First-principles data

InSi2P [Pmn2_1, no. 31]
functional: r2SCAN, of the electrons alone, at long wavelengths
refractive index anisotropy (Δn): 0.147
refractive index: 3.325

PaOs3B [Pm-3m, no. 221]
functional: r2SCAN meta-GGA
bulk elastic modulus: 287 GPa

LiGe [Cmcm, no. 63]
functional: r2SCAN, from the Fermi surface
average Drude plasma frequency: 5.34 eV

Sr2Sn2V4WMoO22 [P1, no. 1]
functional: DD-RSH-CAM with spin-orbit coupling
calculated difference between the lowest direct and fundamental band gaps (E_dir − E_g) in DD-RSH-CAM: 0.11 eV

BaNbO2N [P4mm, no. 99], gap: G0W0
functional: the Bethe-Salpeter equation (on r2SCAN's bands)
E_b^BSE (lowest singlet exciton): 0.301 eV
energy of the first bright exciton relative to the lowest singlet: 175 meV
splitting between the lowest singlet and the first non-dark singlet: 175 meV
first bright exciton's total oscillator strength: 0.32 per nm³
polarization-maximized oscillator strength of the lowest bright excitonic transition: 0.5 per nm³
ΔE_ST: 43.5 meV

Sr2NiIr2 [Immm]
functional: Meep, on r2SCAN
wire-grid polarisation extinction ratio for 193 nm light: 11.8 dB
optical transmission through the wire-grid polarizer (WGP) at 193 nm: 24 %

SnBi2Sb2(01-15) slab [P-3m1, no. 164]
functional: r2SCAN meta-GGA
WF: 4.23 eV

CuGeSi3As3 [R3m, no. 160]
functional: HSE06 hybrid DFT
calculated bandgap: 0.00 eV

Cs3TaO4 [P63mc]
functional: PBE0
mean atomic volume: 28.0 Å3/atom

Sc2SbAs [R-3m, no. 166]
functional: r2SCAN+rVV10
ρ: 5.26 g/cm³
decomposition energy (negative if stable): 18 meV/atom
cohesive energy of the solid: 4.92 eV atom⁻¹
DOS at the Fermi level: 0.15 per eV per atom

Li2InBi [Fm-3m, no. 225]
functional: r2SCAN+rVV10
shear modulus G: 26 GPa
Young's modulus: 62 GPa

LiAlW2Si3N8 [Cm, no. 8]
functional: r2SCAN meta-GGA
mean atomic volume: 10.5 Å3/atom

tungsten aluminum boride(0 1 0) slab [Cmcm, no. 63]
functional: GGA-PBEsol
E_surf: 2.11 J/m²

Mn5Si3-type Zr5Si3
functional: r2SCAN meta-GGA
line resistivity at 8 nm linewidth and 300 K (square cross-section, r2SCAN with any spin-orbit coupling correction): 34.0 micro-ohm cm
electron Drude lifetime τ_D at room temperature from r2SCAN, with spin–orbit correction if any: 16.2 fs
electrical resistivity due to phonon scattering at 77 K in the Ziman approximation, using r2SCAN with any correction for spin-orbit interaction: 5.12 micro-ohm cm
bare plasma frequency from the r2SCAN functional, after any correction for spin-orbit effects: 2.80 eV
r2SCAN phonon-limited temperature coefficient of resistivity α at room temperature with any correction for spin-orbit coupling: 0.374 % per K
r2SCAN electrical resistivity anisotropy ratio (max/min, including any SOC correction): 2.03

InSn2Br5 [I4/mcm, no. 140]
functional: r2SCAN+rVV10
ΔE_f: -0.81 eV atom⁻¹

Sr4CrTiV2O12 [Cmmm, no. 65]
functional: r2SCAN+U
decomposition energy (negative if stable): 26 meV/atom